Calculated properties

DFT (r2SCAN) gives an O vacancy with added H near the interface of SiO2 on the polar faces of GaN (1.4 Å deep in a-SiO2 on N-face GaN (000-1), interface 2) (remark: one site in one model; one charge is only metastable; the passivant doesn't stay bonded at the defect; its depth differs with its charge; the same calculation in HSE06 missed its lab check) a transition level above valence band of GaN (+1/-1) of 2.99 eV.